Formula & Theory & Shortest interatomic distance to Ir at the equilibrium adsorption site (lowest in energy) [angstrom] & Vertical distance above the outermost atom of the clean surface, at the minimum-energy site [angstrom] & Bader charge at the preferred adsorption site [e] & Adatom local spin magnetic moment, magnitude, by Hirshfeld analysis at the energetically most favorable site [μ_B] & Energy in the hcp hollow less that in the fcc hollow [eV] \\
\hline
a single Ta adatom on Ir(111) & r²SCAN+rVV10 & 2.39 & 1.82 & 1.23 & 0.00 & -0.282 \\